Simulation summary

When the Mg_Ga–Va_N pair in GaN (gallium nitride) (charge +1, spin 1/2, about Cs symmetry, nucleus: Ga with 4 N at 1.93 to 1.98 Å, 3.06 Å from the atom with the most spin, mean of 2 alike, the lower in isotropic coupling's size of 2 such) is calculated with DFT-HSE06 (remark: this charge is never the stable one), the ⁶⁹Ga nuclear quadrupole coupling eQV_zz/h is 10.9 MHz, the asymmetry parameter η is 0.51, the spin-up minus spin-down electron count in the atom's Voronoi cell is 0.004 electrons, the Ns↑ − Ns↓ in the atom's PAW sphere is 0.001 electrons, the PAW-sphere p spin population of the atom is 0.002 electrons and the integrated d spin density inside the atomic PAW sphere is 0.001 electrons.